Computed values

formula  space group  method  result
Ag2Pd2Al3  Imm2, orthorhombic  r²SCAN+D3(BJ)  electronic density of states near the Fermi level (within about 0.4 eV) 0.293 states/eV per atom
In3AlAs2Sb2  P3m1, trigonal  DFT (PBEsol)  shear modulus (VRH average) 22.86 GPa; Young's modulus E in the Hill approximation 59.54 GPa; second-order elastic constant C11 81.15 GPa; second-order elastic constant C12 36.88 GPa; second-order elastic constant C13 28.47 GPa; second-order elastic constant C33 102.0 GPa